Compound  Symmetry  Theory  Mass per unit volume [g/cm^3]  Energy relative to the most stable decomposition products [meV/atom]  Atomization energy per atom [eV/atom]  Fermi-level density of states [per eV per atom]
Sc5ZrCu4  No. 123  r²SCAN  5.17  20  4.35  0.74